Relaxed structures from a DFT study of these cases:
- a regular As-As bond with added O near the interface of Al2O3 on As-terminated In0.5Ga0.5As(001)
- a regular As-As bond near the interface of Al2O3 on As-terminated In0.5Ga0.5As(001)

They can include metastable forms and reference structures, such as a clean host or a free molecule. Learned potentials proposed many of the starting structures, and made any amorphous part.

A periodic cell (Al58As56Ga24H4In24O82), relaxed in HSE06:
248
Lattice="11.849 0 0 0 11.7451 0 -0.5169 -0.4714 31.2563" pbc="T T T"
As 0.937 0.71 0.236
As 7.979 2.113 0.219
As 4.165 4.7 0.178
As 8.127 7.725 0.272
As 10.642 4.769 0.366
H 5.263 5.727 0.409
As 0.642 6.446 0.465
As 3.485 9.316 0.637
As 9.614 9.667 0.646
In 11.807 2.721 1.566
In 5.808 8.696 1.556
Ga 2.666 11.432 1.604
Ga 8.542 -0.02 1.728
In 5.733 2.893 1.651
Ga 9.015 5.873 1.838
Ga 2.622 5.679 1.866
In 11.702 8.547 1.87
As 4.137 1.252 2.996
As 10.103 1.337 3.106
As 7.393 4.352 3.094
As 4.203 7.138 3.157
As 7.281 10.129 3.201
As 1.435 4.071 3.28
As 1.404 10.069 3.282
As 10.156 7.213 3.492
Ga 8.698 2.766 4.569
In 5.672 11.6 4.631
Ga 2.866 2.657 4.654
In 5.725 5.65 4.666
Ga 2.819 8.574 4.655
In 11.599 11.542 4.651
In 11.734 5.58 4.766
Ga 8.672 8.67 4.753
As 1.448 1.203 6.102
As 7.345 1.279 6.072
As 4.207 4.117 6.143
As 10.056 4.144 6.148
As 7.319 7.123 6.143
As 4.149 10.074 6.127
As 1.478 7.106 6.154
As 10.075 10.085 6.187
In 5.79 2.68 7.639
In 11.704 2.674 7.571
Ga 2.827 5.608 7.575
Ga 8.706 5.645 7.606
In 5.74 8.597 7.597
In 11.693 8.562 7.613
Ga 2.779 11.496 7.623
Ga 8.695 11.552 7.578
As 10.109 1.206 9.036
As 1.447 4.156 9.029
As 4.188 7.063 9.037
As 7.36 10.05 9.039
As 4.183 1.201 9.097
As 7.367 4.164 9.106
As 10.091 7.09 9.088
As 1.436 10.013 9.109
Ga 2.811 2.713 10.516
Ga 8.769 2.655 10.509
In -0.161 5.573 10.528
Ga 2.832 8.493 10.519
Ga 8.701 8.581 10.532
In 5.742 5.624 10.564
In 5.786 11.457 10.56
In 11.661 11.485 10.554
As 7.429 1.178 11.99
As 1.422 1.263 11.953
As 10.137 4.058 12.002
As 1.48 6.999 11.979
As 7.333 7.101 12.012
As 4.239 9.912 11.986
As 10.059 10.028 12.032
As 4.176 4.136 12.056
Ga 2.842 11.479 13.257
In 5.848 2.643 13.435
Ga 8.706 5.542 13.353
In -0.149 8.481 13.353
In -0.121 2.648 13.574
Ga 2.788 5.57 13.565
In 5.788 8.504 13.622
Ga 8.738 11.509 13.576
As 1.409 10.099 14.648
As 4.258 1.067 14.748
As 10.15 6.914 14.74
As 7.404 4.125 14.918
As 10.163 1.204 15.123
As 1.469 4.054 15.135
As 4.097 7.052 15.085
As 7.417 10.013 15.068
Ga 2.73 8.821 16.244
Ga 2.93 2.347 16.341
Ga 8.966 8.428 16.253
In 5.68 5.418 16.443
In -0.122 11.25 16.434
Ga 8.793 2.795 16.508
In -0.272 5.558 16.469
In 5.628 11.377 16.478
As 0.735 7.808 17.433
As 7.457 6.95 17.572
H 8.422 0.236 17.821
As 2.049 0.425 17.78
As 7.321 1.277 17.802
As 4.529 3.423 17.833
As 10.686 9.321 17.851
As 3.709 10.315 17.955
As 9.973 4.396 18.191
O 6.161 8.085 18.192
H 1.148 7.6 18.875
Al 2.966 4.082 19.444
O 9.607 -0.26 19.764
Al -0.194 3.728 19.829
O 1.343 4.736 19.753
Al 8.561 6.07 19.802
O 0.03 1.928 19.924
Al 6.253 8.153 19.891
Al 1.623 1.071 20.113
Al 7.477 1.794 20.227
O 9.409 7.512 20.226
O 4.584 0.507 20.293
O 6.8 9.768 20.263
O 6.857 6.516 20.387
Al 10.407 1.047 20.501
O 9.157 2.338 20.524
O 2.718 2.555 20.531
Al 4.505 2.146 20.638
O 3.752 5.288 20.574
Al 8.323 10.687 20.561
O 6.137 2.893 20.694
Al 5.644 11.046 20.843
Al 2.004 5.913 21.049
O 7.194 0.252 21.084
Al 5.287 6.043 21.108
O 4.955 7.798 21.088
O 1.257 -0.079 21.341
O 8.651 5.017 21.436
O 2.43 7.582 21.424
O 11.13 3.872 21.554
Al 9.95 8.261 21.639
O 0.263 6.421 21.703
Al 9.3 3.435 21.942
O -0.263 9 21.923
O 9.137 9.871 21.89
Al 3.746 8.626 22.128
O 4.637 10.253 22.107
O 10.56 0.737 22.274
O 4.373 2.773 22.425
Al 6.146 3.414 22.447
Al 0.708 10.464 22.412
O 1.939 4.828 22.502
O 6.124 5.225 22.481
Al 0.989 7.866 22.464
O 7.776 2.647 22.633
Al 0.131 4.973 22.651
Al 2.708 3.298 22.797
Al 7.888 5.965 22.761
O 9.197 7.234 22.943
O 2.065 9.436 22.994
Al 9.751 10.83 23.239
Al 11.396 1.906 23.314
O 1.225 2.505 23.311
O 10.089 3.073 23.624
Al 4.771 11.107 23.671
O 5.884 0.855 23.753
O 4.002 7.816 23.762
O 11.442 10.753 23.857
O 8.489 0.059 24.003
Al 7.5 1.53 23.971
O 3.534 0.627 24.185
O 1.138 7.464 24.188
O 6.071 3.267 24.297
O 8.3 4.942 24.279
O 11.422 5.223 24.34
O 7.018 7.078 24.26
O 6.112 10.118 24.409
Al 4.644 2.05 24.463
O 9.026 9.466 24.527
O 3.209 3.377 24.619
Al 8.749 7.732 24.595
Al 2.556 8.646 24.652
Al 5.321 7.274 24.789
Al 9.905 4.357 24.857
O 3.744 10.062 24.907
O -0.041 1.457 24.996
Al 6.641 4.799 25.009
Al 7.715 10.504 24.972
Al 1.507 2.446 25.22
O 5.036 5.574 25.27
Al -0.128 -0.223 25.417
Al 0.748 6.176 25.363
Al 3.015 -0.208 25.727
O 7.899 1.745 25.763
Al 3.55 4.7 25.819
O 9.559 7.045 25.943
O 2.414 5.978 25.951
Al 5.32 9.931 26.033
O 1.357 10.8 25.96
O 2.439 1.381 26.321
O 4.935 2.079 26.275
O 0.982 3.735 26.251
O 5.301 8.173 26.324
O 9.838 3.527 26.414
O 2.228 8.506 26.391
O 10.321 0.113 26.488
Al 9.52 1.74 26.574
O 7.118 10.309 26.611
Al 6.568 2.465 26.7
O 6.827 4.229 26.67
O 4.426 11.209 26.906
O 0.256 6.78 26.966
Al 10.529 7.639 27.259
O 11.134 9.325 27.29
Al 1.123 9.62 27.39
O 3.477 3.929 27.458
Al 2.123 7.039 27.518
Al 3.503 2.113 27.555
Al 1.12 3.719 27.984
Al 10.628 10.906 28.002
Al 5.195 7.688 28.051
O 9.38 2.002 28.341
Al 9.689 3.778 28.276
Al 6.76 4.935 28.284
O 3.829 6.593 28.257
Al 7.7 10.08 28.272
O 6.905 2.113 28.369
O 6.588 6.666 28.416
O 8.424 8.527 28.378
O 0.471 11.199 28.384
O 11.352 4.176 28.647
O 1.857 2.198 28.653
O 8.456 4.978 28.728
O 1.684 5.369 28.7
O 1.759 8.512 28.708
O 9.051 11.185 28.723
Al 4.759 11.3 28.666
O 10.313 6.824 28.846
O 4.709 9.228 28.787
O 4.464 1.415 28.913
Al 3.63 4.954 28.976
O 6.554 11.245 29.01
Al 8.428 6.918 29.104
Al 7.995 0.886 29.167
O 5.44 4.179 29.167
O 2.991 11.102 29.214
Al -0.092 5.809 29.291
Al 1.562 0.52 29.373
Al 3.071 9.334 29.602
Al 5.697 2.443 29.664
H 9.516 9.4 30.472

A periodic cell (Al58As56Ga24H4In24O82, charge -1, net moment 1 μB), relaxed in HSE06:
248
Lattice="11.849 0 0 0 11.7451 0 -0.5169 -0.4714 31.2563" pbc="T T T"
As 7.962 2.138 0.161
As 4.19 4.746 0.185
As 0.94 0.75 0.254
As 8.142 7.772 0.282
As 10.682 4.857 0.377
H 5.285 5.786 0.36
As 0.687 6.524 0.446
As 9.635 9.718 0.635
As 3.494 9.377 0.673
In -0.012 2.794 1.56
In 5.769 2.967 1.638
In 5.831 8.755 1.564
Ga 2.692 11.509 1.617
Ga 8.562 0.043 1.71
Ga 2.655 5.755 1.862
Ga 9.05 5.948 1.856
In 11.743 8.626 1.856
As 4.173 1.335 2.998
As 10.123 1.412 3.093
As 7.428 4.424 3.096
As 4.234 7.208 3.167
As 7.308 10.204 3.198
As 1.467 4.149 3.277
As 1.429 10.15 3.293
As 10.2 7.301 3.493
In 5.712 -0.057 4.634
Ga 8.737 2.846 4.575
Ga 2.905 2.748 4.659
In 5.772 5.737 4.677
Ga 2.857 8.66 4.664
In 11.629 11.637 4.656
In -0.072 5.667 4.771
Ga 8.715 8.761 4.755
As 1.482 1.302 6.107
As 7.382 1.37 6.078
As 4.247 4.209 6.149
As 4.188 10.169 6.131
As 10.095 4.235 6.15
As 1.518 7.198 6.161
As 7.36 7.225 6.151
As 10.11 10.182 6.195
Ga 8.736 -0.092 7.596
In -0.098 2.783 7.59
Ga 2.877 5.713 7.587
Ga 8.749 5.743 7.614
In -0.111 8.664 7.622
In 5.795 8.717 7.615
Ga 2.825 11.603 7.631
In 5.838 2.784 7.652
As 10.147 1.317 9.047
As 1.498 4.272 9.043
As 4.246 7.173 9.04
As 4.229 1.312 9.106
As 7.411 4.272 9.118
As 10.129 7.196 9.09
As 1.482 10.124 9.11
As 7.395 10.18 9.074
Ga 2.876 2.839 10.535
Ga 8.815 2.769 10.537
In -0.116 5.694 10.542
Ga 2.9 8.618 10.519
Ga 8.741 8.685 10.548
In -0.139 -0.144 10.562
In 5.842 -0.127 10.615
In 5.794 5.743 10.59
As 1.477 1.387 11.947
As 10.195 4.171 12.013
As 1.542 7.127 11.963
As 7.412 7.188 12.036
As 4.299 10.035 12.001
As 10.101 10.145 12.026
As 7.455 1.367 12.064
As 4.246 4.248 12.088
Ga 2.914 -0.111 13.262
In -0.064 8.629 13.338
Ga 8.77 5.613 13.426
Ga 8.785 -0.111 13.574
In -0.073 2.75 13.585
In 5.989 2.928 13.606
Ga 2.819 5.676 13.557
In 5.866 8.61 13.623
As 1.424 10.299 14.635
As 4.328 1.246 14.74
As 10.266 7.041 14.71
As 4.076 7.236 15.031
As 10.197 1.315 15.122
As 1.502 4.185 15.132
As 7.476 10.127 15.063
As 7.414 4.516 15.159
Ga 9.058 8.542 16.224
Ga 2.728 8.967 16.18
Ga 3.004 2.534 16.34
Ga 8.806 2.941 16.448
In 5.644 11.491 16.445
In -0.248 5.656 16.504
In -0.078 11.396 16.47
In 5.21 6.199 17.14
As 7.733 6.856 17.388
As 0.805 7.907 17.418
H 8.45 0.304 17.725
As 7.362 1.359 17.738
As 2.127 0.57 17.771
As 4.601 3.63 17.83
As 10.759 9.41 17.856
As 3.733 10.392 17.927
As 10.07 4.35 18.192
O 4.786 7.614 18.608
H 1.273 7.745 18.848
Al 3.005 4.003 19.497
Al 8.574 5.984 19.68
Al 6.019 7.936 19.729
O 9.525 11.36 19.73
Al -0.151 3.623 19.828
O 1.377 4.647 19.788
O 0.02 1.81 19.946
O 6.686 9.577 20.013
Al 1.636 0.988 20.142
Al 7.457 1.652 20.182
O 6.811 6.313 20.161
O 9.411 7.392 20.218
O 4.465 0.418 20.331
Al 8.223 10.496 20.446
Al 10.38 0.899 20.459
O 9.141 2.19 20.501
Al 4.498 2.036 20.745
O 2.716 2.499 20.669
O 6.131 2.745 20.728
O 3.77 5.162 20.682
Al 5.528 10.869 20.682
O 7.089 0.063 20.942
Al 2.036 5.832 21.09
Al 5.343 5.902 21.091
O 1.234 -0.186 21.336
O 8.696 4.87 21.333
O 5.132 7.628 21.345
O 11.145 3.77 21.543
O 2.46 7.505 21.463
Al 9.887 8.168 21.63
O 0.28 6.344 21.704
O 9.04 9.761 21.841
Al 9.324 3.297 21.897
O -0.325 8.906 21.935
O 4.613 10.138 22.07
O 10.539 0.594 22.238
Al 3.818 8.47 22.174
Al 0.656 10.375 22.415
O 4.403 2.691 22.494
Al 6.189 3.305 22.476
O 1.928 4.742 22.536
O 6.23 5.117 22.46
Al 0.977 7.799 22.472
O 7.802 2.523 22.629
Al 0.131 4.887 22.638
Al 2.686 3.187 22.727
Al 7.98 5.759 22.66
O 9.072 7.147 22.927
O 1.992 9.364 23.027
Al 9.701 10.721 23.183
Al 11.401 1.772 23.271
O 1.218 2.385 23.268
O 10.104 2.941 23.591
Al 4.755 11.039 23.623
O 5.885 0.792 23.758
O 3.941 7.743 23.842
O 11.375 10.65 23.859
O 8.469 -0.056 23.995
Al 7.512 1.432 23.978
O 3.53 0.566 24.16
O 8.354 4.84 24.206
O 1.085 7.393 24.204
O 6.107 3.233 24.327
O 11.408 5.136 24.323
Al 4.634 2.009 24.437
O 6.068 10.026 24.385
O 6.947 6.844 24.529
O 8.949 9.318 24.495
O 3.158 3.289 24.6
Al 8.669 7.581 24.623
Al 2.494 8.599 24.661
Al 9.919 4.231 24.813
Al 5.222 7.174 24.888
O 3.708 10.009 24.893
Al 7.676 10.389 24.944
O -0.041 1.359 24.963
Al 6.648 4.878 24.957
Al 1.496 2.369 25.183
O 4.941 5.467 25.273
Al -0.164 -0.309 25.401
Al 0.705 6.106 25.371
Al 2.993 -0.263 25.703
O 7.904 1.687 25.745
Al 3.472 4.607 25.801
O 9.558 6.96 25.949
O 2.367 5.913 25.972
Al 5.273 9.877 26.012
O 1.329 10.739 25.959
O 0.96 3.657 26.226
O 2.42 1.315 26.308
O 4.912 2.055 26.256
O 9.837 3.454 26.392
O 5.228 8.134 26.376
O 2.188 8.451 26.403
O 10.305 0.056 26.484
Al 9.506 1.677 26.57
Al 6.557 2.492 26.602
O 6.85 4.253 26.623
O 7.079 10.244 26.588
O 4.396 11.155 26.898
O 0.228 6.712 26.991
Al 10.505 7.587 27.259
O 11.111 9.273 27.286
Al 1.1 9.572 27.399
Al 3.486 2.053 27.532
O 3.418 3.867 27.46
Al 2.098 6.984 27.523
Al 1.108 3.666 27.962
Al 10.6 10.852 27.996
Al 5.162 7.657 28.098
Al 9.67 3.741 28.239
Al 7.672 10.043 28.247
O 9.364 1.962 28.334
O 6.887 2.091 28.283
Al 6.748 4.912 28.251
O 3.801 6.553 28.276
O 8.406 8.494 28.367
O 0.437 11.142 28.403
O 6.565 6.638 28.452
O 1.827 2.142 28.637
O 11.33 4.134 28.625
O 8.44 4.938 28.722
O 1.664 5.31 28.703
O 1.739 8.47 28.724
O 9.018 11.152 28.698
Al 4.732 11.256 28.655
O 4.683 9.199 28.831
O 4.446 1.371 28.898
O 10.286 6.79 28.856
Al 3.607 4.905 28.963
O 6.532 11.217 28.984
Al 7.962 0.864 29.113
O 5.419 4.139 29.119
Al 8.41 6.891 29.111
O 2.958 11.071 29.202
Al -0.115 5.768 29.272
Al 1.532 0.484 29.364
Al 5.699 2.407 29.592
Al 3.037 9.312 29.619
H 9.523 9.44 30.456

A periodic cell (Al58As56Ga24H4In24O82, charge -2), relaxed in HSE06:
248
Lattice="11.849 0 0 0 11.7451 0 -0.5169 -0.4714 31.2563" pbc="T T T"
As 7.971 2.179 0.12
As 0.959 0.775 0.249
As 4.2 4.749 0.155
As 10.663 4.833 0.321
As 0.66 6.511 0.326
As 8.136 7.765 0.271
H 5.287 5.792 0.358
As 9.632 9.71 0.623
As 3.516 9.398 0.664
In -0.024 2.804 1.551
In 5.772 2.971 1.605
In 5.839 8.745 1.565
Ga 2.696 11.516 1.618
Ga 8.564 0.045 1.678
Ga 2.622 5.76 1.79
Ga 9.058 5.926 1.829
In 11.756 8.583 1.803
As 4.184 1.335 2.991
As 10.118 1.403 3.082
As 7.426 4.411 3.086
As 4.217 7.188 3.14
As 7.316 10.202 3.19
As 1.468 4.158 3.254
As 1.416 10.125 3.265
As 10.205 7.287 3.468
Ga 2.9 2.742 4.641
Ga 8.729 2.828 4.568
Ga 2.846 8.64 4.644
In 11.621 11.609 4.638
In 5.71 11.671 4.629
In 5.756 5.717 4.66
Ga 8.717 8.741 4.742
In -0.078 5.654 4.76
As 1.48 1.277 6.09
As 7.38 1.347 6.08
As 10.095 4.211 6.142
As 7.358 7.197 6.138
As 4.183 10.141 6.119
As 4.24 4.186 6.151
As 1.515 7.175 6.159
As 10.111 10.155 6.194
In -0.104 2.748 7.584
Ga 2.865 5.682 7.594
Ga 8.748 5.713 7.614
In -0.115 8.631 7.632
In 5.783 8.676 7.608
Ga 2.819 11.57 7.625
Ga 8.732 11.622 7.599
In 5.828 2.75 7.658
As 4.238 7.134 9.049
As 4.224 1.266 9.114
As 10.146 1.284 9.052
As 1.483 4.233 9.051
As 7.409 4.24 9.116
As 10.135 7.152 9.105
As 1.488 10.083 9.118
As 7.393 10.13 9.066
Ga 8.811 2.739 10.546
Ga 2.863 2.793 10.544
In -0.116 5.647 10.586
In 5.791 5.699 10.6
Ga 2.889 8.563 10.55
Ga 8.736 8.639 10.559
In 5.835 11.546 10.618
In -0.141 11.556 10.566
As 1.467 1.338 11.961
As 7.455 1.301 12.043
As 1.557 7.063 12.021
As 4.31 9.959 12.027
As 10.105 10.092 12.029
As 10.158 4.146 12.055
As 4.236 4.205 12.087
As 7.386 7.158 12.055
Ga 2.901 -0.192 13.26
In -0.109 8.54 13.368
Ga 8.713 5.598 13.481
Ga 8.782 -0.164 13.575
In -0.08 2.719 13.599
In 5.941 2.816 13.565
Ga 2.883 5.636 13.646
In 5.848 8.53 13.711
As 1.452 10.178 14.629
As 4.311 1.154 14.741
As 10.213 6.997 14.791
As 10.189 1.269 15.115
As 7.335 4.365 15.133
As 7.508 10.074 15.078
As 1.521 4.118 15.152
As 4.204 7.068 15.228
Ga 2.771 8.862 16.197
Ga 9.094 8.537 16.345
Ga 2.97 2.398 16.355
In -0.066 11.329 16.42
Ga 8.794 2.884 16.487
In -0.229 5.598 16.524
In 5.686 11.447 16.451
In 5.719 5.742 17.136
As 0.824 7.858 17.436
H 8.457 0.263 17.747
As 2.094 0.467 17.78
As 7.362 1.305 17.774
As 7.651 7.325 17.82
As 4.478 3.428 17.937
As 10.833 9.42 17.904
As 3.755 10.356 17.9
As 10.022 4.35 18.147
H 1.294 7.67 18.862
O 5.544 6.315 19.326
Al 2.829 3.998 19.506
O 9.475 11.359 19.74
Al -0.262 3.592 19.825
O 1.216 4.653 19.784
Al 8.831 6.194 19.788
O -0.027 1.782 19.914
Al 6.376 7.849 19.922
Al 1.587 0.97 20.143
O 10.085 7.314 20.13
O 6.631 9.644 20.084
Al 7.441 1.665 20.235
O 4.447 0.43 20.287
Al 10.342 0.889 20.47
O 9.132 2.2 20.49
Al 8.179 10.52 20.501
Al 4.459 2.081 20.594
O 2.612 2.479 20.658
O 6.101 2.764 20.654
O 3.523 5.11 20.729
Al 5.499 10.903 20.73
Al 5.064 5.946 20.937
O 7.592 7.047 20.941
O 7.07 0.101 21.026
Al 1.884 5.829 21.137
O 8.725 4.881 21.243
O 1.24 -0.205 21.34
O 5.058 7.683 21.307
O 2.404 7.494 21.52
O 11.107 3.735 21.564
Al 9.976 8.139 21.604
O 0.224 6.37 21.792
O 9.063 9.723 21.817
Al 9.265 3.333 21.881
O -0.307 8.953 22.031
O 4.55 10.184 22.093
O 10.529 0.606 22.239
O 6.129 5.17 22.213
Al 3.78 8.496 22.183
O 4.354 2.697 22.411
Al 6.128 3.386 22.376
Al 7.884 5.99 22.362
Al 0.67 10.399 22.46
O 7.732 2.541 22.551
Al 2.627 3.162 22.65
O 1.797 4.692 22.563
Al 0.948 7.804 22.569
Al 0.023 4.898 22.666
O 9.257 7.118 22.934
O 1.98 9.367 23.091
Al 9.706 10.657 23.194
Al 11.339 1.807 23.28
O 1.201 2.311 23.287
O 10.017 2.958 23.586
Al 4.73 11.075 23.631
O 5.868 0.818 23.756
O 8.455 -0.073 23.948
Al 7.511 1.421 23.888
O 3.928 7.784 23.855
O 11.386 10.727 23.89
O 3.514 0.605 24.15
O 8.288 4.921 24.07
O 6.04 3.329 24.228
O 1.074 7.36 24.294
Al 4.62 2.069 24.362
O 11.347 5.135 24.354
O 6.951 6.937 24.447
O 6.046 10.045 24.378
O 8.954 9.322 24.481
O 3.14 3.342 24.559
Al 8.715 7.559 24.552
Al 2.492 8.599 24.693
Al 9.802 4.302 24.754
Al 6.647 4.941 24.854
Al 5.251 7.252 24.856
O 3.689 10.05 24.921
Al 7.665 10.387 24.919
O -0.146 1.485 25.037
Al 1.476 2.454 25.154
O 4.959 5.544 25.236
Al -0.17 -0.22 25.417
Al 0.717 5.99 25.437
Al 2.976 -0.203 25.689
O 7.919 1.742 25.652
Al 3.506 4.66 25.753
O 9.552 6.979 25.943
O 2.414 5.975 26.007
Al 5.257 9.934 26.01
O 1.314 10.818 25.988
O 4.921 2.107 26.195
O 0.981 3.808 26.179
O 2.397 1.394 26.275
O 9.8 3.53 26.343
O 5.231 8.188 26.368
O 2.166 8.507 26.43
O 10.271 0.064 26.475
Al 9.539 1.733 26.475
Al 6.575 2.54 26.516
O 6.857 4.302 26.538
O 7.07 10.305 26.573
O 4.383 11.229 26.89
O 0.228 6.674 27.099
Al 10.492 7.627 27.232
O 11.112 9.298 27.296
O 3.444 3.907 27.416
Al 1.094 9.63 27.416
Al 3.517 2.102 27.468
Al 2.152 7.043 27.53
Al 1.133 3.714 27.937
Al 10.583 10.886 27.987
Al 5.188 7.71 28.083
O 6.9 2.146 28.21
Al 9.674 3.787 28.177
Al 6.76 4.943 28.173
Al 7.648 10.109 28.236
O 9.385 2.002 28.26
O 3.828 6.611 28.294
O 6.575 6.666 28.41
O 8.346 8.556 28.384
O 0.417 11.184 28.413
Al 4.729 -0.422 28.639
O 1.817 2.184 28.604
O 11.339 4.199 28.551
O 8.439 4.967 28.678
O 1.72 5.322 28.691
O 1.747 8.516 28.742
O 9.011 11.194 28.702
O 10.239 6.853 28.827
O 4.697 9.254 28.816
O 4.449 1.434 28.862
Al 3.631 4.938 28.928
O 6.521 11.293 28.964
Al 7.985 0.935 29.052
O 5.438 4.187 29.072
Al -0.086 5.876 29.061
Al 8.383 6.931 29.077
O 2.96 11.122 29.199
Al 1.529 0.535 29.348
Al 5.724 2.457 29.531
Al 3.056 9.361 29.616
H 9.499 9.435 30.439

A periodic cell (Al58As56Ga24H4In24O81), relaxed in r2SCAN:
247
Lattice="11.849 0 0 0 11.7451 0 -0.5169 -0.4714 31.2563" pbc="T T T"
As 0.948 0.731 0.214
As 7.968 2.112 0.19
As 4.157 4.711 0.17
As 8.122 7.729 0.243
As 10.635 4.795 0.371
H 5.259 5.735 0.393
As 0.652 6.469 0.46
As 3.495 9.35 0.616
As 9.609 9.686 0.631
In 11.804 2.736 1.558
In 5.735 2.919 1.648
In 5.805 8.705 1.557
Ga 2.66 11.45 1.597
Ga 8.534 -0.004 1.721
Ga 9.01 5.904 1.84
Ga 2.621 5.693 1.869
In 11.696 8.57 1.871
As 4.122 1.279 2.999
As 10.089 1.359 3.107
As 7.39 4.383 3.103
As 4.186 7.16 3.17
As 7.273 10.15 3.208
As 1.429 4.09 3.286
As 1.398 10.098 3.287
As 10.139 7.245 3.503
Ga 8.688 2.792 4.575
In 5.657 11.626 4.636
Ga 2.855 2.684 4.665
In 5.713 5.675 4.682
Ga 2.805 8.601 4.666
In 11.586 11.57 4.661
In 11.721 5.603 4.772
Ga 8.658 8.701 4.768
As 1.432 1.238 6.122
As 7.33 1.312 6.082
As 4.125 10.107 6.142
As 4.181 4.149 6.165
As 10.033 4.175 6.162
As 1.461 7.137 6.166
As 7.299 7.16 6.167
As 10.051 10.122 6.207
In 11.68 2.708 7.596
Ga 2.8 5.643 7.595
Ga 8.683 5.677 7.623
In 5.713 8.636 7.627
In 11.67 8.592 7.63
Ga 2.757 11.527 7.641
Ga 8.671 11.592 7.599
In 5.771 2.71 7.657
As 4.154 1.238 9.119
As 10.071 1.25 9.069
As 1.419 4.201 9.058
As 7.346 4.2 9.13
As 4.145 7.104 9.066
As 10.055 7.128 9.11
As 1.411 10.049 9.131
As 7.33 10.104 9.07
Ga 2.784 2.752 10.535
Ga 8.737 2.701 10.553
In 11.648 5.613 10.563
In 5.713 5.665 10.584
Ga 2.788 8.529 10.556
Ga 8.665 8.623 10.552
In 5.76 11.516 10.607
In 11.627 11.519 10.577
As 1.392 1.307 11.968
As 1.42 7.049 12.032
As 7.302 7.145 12.038
As 4.203 9.95 12.013
As 7.393 1.247 12.058
As 10.084 4.117 12.057
As 4.142 4.181 12.079
As 10.013 10.068 12.058
Ga 2.8 11.517 13.27
Ga 8.655 5.606 13.42
In 11.612 8.512 13.423
In 5.827 2.748 13.513
Ga 8.706 -0.202 13.614
In -0.155 2.688 13.596
Ga 2.748 5.605 13.58
In 5.755 8.545 13.654
As 4.22 1.115 14.747
As 1.352 10.153 14.663
As 10.037 6.987 14.858
As 7.336 4.264 15.038
As 10.118 1.256 15.147
As 4.045 7.093 15.106
As 7.393 10.035 15.122
As 1.438 4.099 15.154
Ga 2.675 8.862 16.238
Ga 2.901 2.387 16.342
Ga 8.873 8.48 16.448
Ga 8.753 2.853 16.536
In 11.539 5.594 16.496
In -0.174 11.295 16.468
In 5.593 11.435 16.477
In 5.606 5.565 16.609
As 0.718 7.833 17.47
H 8.403 0.256 17.78
As 2.034 0.457 17.788
As 7.308 1.302 17.81
As 4.527 3.432 17.828
As 7.285 7.098 17.894
As 10.687 9.37 17.946
As 3.682 10.327 17.949
As 9.987 4.389 18.21
H 1.159 7.626 18.904
Al 2.993 4.079 19.451
O 9.633 -0.248 19.717
O 1.366 4.733 19.738
Al -0.17 3.723 19.821
Al 8.662 6.039 19.846
O 0.058 1.926 19.915
Al 6.431 8.098 19.9
Al 1.65 1.079 20.118
O 6.825 9.782 20.103
Al 7.5 1.79 20.239
O 9.613 7.438 20.158
O 4.588 0.499 20.25
Al 10.435 1.045 20.479
O 9.185 2.324 20.506
Al 8.354 10.683 20.505
Al 4.516 2.131 20.633
O 2.73 2.563 20.554
O 3.785 5.281 20.583
O 6.143 2.881 20.674
Al 5.66 11.03 20.768
O 7.072 6.698 20.876
O 4.943 7.807 20.901
Al 2.02 5.905 21.036
O 7.21 0.223 21.058
Al 5.292 6.075 21.171
O 1.313 -0.074 21.343
O 8.674 4.959 21.402
O 2.452 7.574 21.384
O 11.155 3.855 21.548
Al 10.027 8.236 21.59
O 0.285 6.424 21.679
O 9.16 9.837 21.823
Al 9.317 3.407 21.94
O -0.215 9.015 21.892
Al 3.777 8.622 22.043
O 4.687 10.225 22.05
O 10.584 0.723 22.248
O 4.388 2.719 22.426
Al 6.153 3.377 22.434
Al 1.021 7.867 22.438
Al 0.756 10.467 22.405
O 1.949 4.81 22.487
O 6.064 5.162 22.497
O 7.785 2.599 22.591
Al 0.137 4.979 22.629
Al 7.835 6.059 22.596
Al 2.716 3.27 22.772
O 9.282 7.207 22.879
O 2.11 9.425 22.964
Al 9.779 10.787 23.196
Al 11.398 1.895 23.311
O 1.239 2.468 23.307
O 10.084 3.059 23.618
Al 4.806 11.073 23.628
O 5.905 0.817 23.719
O 4.056 7.791 23.674
O -0.377 10.744 23.831
Al 7.522 1.49 23.942
O 8.518 0.025 23.958
O 3.549 0.589 24.145
O 7.048 7.152 24.122
O 8.292 4.972 24.215
O 1.18 7.441 24.155
O 6.102 3.211 24.283
O 11.432 5.216 24.312
Al 4.656 2.015 24.427
O 6.149 10.085 24.369
Al 8.796 7.694 24.518
O 9.08 9.436 24.478
O 3.231 3.362 24.598
Al 2.605 8.614 24.613
Al 5.379 7.275 24.724
Al 9.886 4.387 24.823
O 3.781 10.03 24.87
Al 7.758 10.464 24.937
O -0.062 1.456 25.007
Al 6.672 4.75 24.96
Al 1.512 2.436 25.208
O 5.092 5.572 25.225
Al 0.782 6.14 25.328
Al -0.117 -0.241 25.398
Al 3.036 -0.235 25.692
O 7.93 1.713 25.73
Al 3.605 4.692 25.782
O 2.453 5.958 25.914
O 9.571 7.002 25.897
O 1.376 10.781 25.928
Al 5.355 9.913 25.997
O 4.954 2.039 26.244
O 0.984 3.732 26.233
O 2.454 1.36 26.288
O 5.334 8.151 26.28
O 9.843 3.533 26.377
O 2.27 8.488 26.36
O 10.319 0.067 26.459
Al 9.563 1.725 26.522
O 6.846 4.197 26.635
O 7.152 10.293 26.579
Al 6.592 2.431 26.663
O 0.284 6.76 26.92
O 4.448 11.184 26.874
Al 10.552 7.606 27.211
O 11.154 9.295 27.254
O 3.514 3.916 27.422
Al 1.146 9.598 27.354
Al 3.524 2.098 27.519
Al 2.147 7.017 27.486
Al 1.12 3.706 27.967
Al 5.218 7.67 28.009
Al 10.638 10.873 27.976
Al 9.702 3.765 28.228
Al 6.775 4.909 28.248
O 3.852 6.573 28.223
Al 7.718 10.065 28.249
O 9.41 1.983 28.298
O 6.927 2.097 28.338
O 6.609 6.643 28.378
O 8.439 8.509 28.35
O 0.483 11.181 28.356
O 1.871 2.187 28.621
O 11.357 4.16 28.642
Al 4.774 11.283 28.637
O 8.471 4.957 28.705
O 1.698 5.353 28.675
O 1.774 8.488 28.68
O 9.07 11.164 28.714
O 10.332 6.804 28.81
O 4.724 9.206 28.756
O 4.479 1.399 28.884
Al 3.653 4.936 28.949
O 6.568 11.231 28.98
Al 8.024 0.877 29.137
O 5.455 4.162 29.149
Al 8.442 6.897 29.071
O 2.998 11.086 29.175
Al 1.572 0.507 29.341
Al -0.08 5.795 29.287
Al 5.718 2.422 29.636
Al 3.085 9.318 29.572
H 9.523 9.42 30.459
